Simulation summary

We ran r2SCAN on Y4InN3 [P6_3/mmc] and found that its magnetic moment is 0.00 μB/atom.
We ran HSE06 on KTaTeO6 [Imma] and found that its magnetic moment is 0.00 μB/atom.
We ran r2SCAN on RbBa3Pt8 [R3m] and found that its magnetic moment is 0.00 μB/atom.
We ran r²SCAN+rVV10 on Ca3CdZnAs2S2 [R-3m] and found that its magnetic moment is 0.00 μB/atom.
When KCoB3O6 [C222_1] is calculated with r2SCAN, the magnetic moment is 0.00 μB/atom.
When AgMg2AlS4 [I-42m] is calculated with r²SCAN+rVV10, the magnetic moment is 0.00 μB/atom.
We ran PBEsol on BaTi2O5 [C2] and found that its magnetic moment is 0.00 μB/atom.
When Zn2Ta2O7 [C2/m] is calculated with r²SCANh, the magnetic moment is 0.00 μB/atom.
When AgMgF3 [Pnma] is calculated with r²SCAN+rVV10, the magnetic moment is 0.00 μB/atom.
We ran r2SCAN on LiLa6Al3Se14 [P3] and found that its magnetic moment is 0.00 μB/atom.
We ran r²SCAN+rVV10 on FeNiGa4 [P4/mmm] and found that its magnetic moment is 0.00 μB/atom.
We ran HSEsol on Ag4Mg8Ga3SbSe16 [P-4m2] and found that its magnetic moment is 0.00 μB/atom.
When YbZrS3 [R-3] is calculated with r²SCAN+rVV10, the magnetic moment is 0.00 μB/atom.
When Na2ScGaSe4 [P2/m] is calculated with HSE06, the magnetic moment is 0.00 μB/atom.
When LiMnSe2 [I-42d] is calculated with r2SCAN, the magnetic moment is 1.00 μB/atom.
When Ta2B2Bi [Pmmn] is calculated with r2SCAN, the magnetic moment is 0.00 μB/atom.